An O atom (bonded to 2 In and 2 Zn; 3.73 Å from the defect) at an O vacancy holding two H (charge +2; as one H on metal and a hydroxyl; the missing O was bonded to 2 In and 1 Ga; nearest metals Ga at 1.8 Å, In at 2.4 Å, Zn at 2.9 Å, In at 3.0 Å and In at 3.7 Å) in amorphous InGaZnO4 (cooled at 270 K/ps) was studied in DFT (r2SCAN) (remark: such values missed their lab check; a learned potential made the glass), where its ¹⁷O quadrupole coupling C_Q (eQV_zz/h) equals 5.24 MHz and its EFG tensor asymmetry equals 0.47.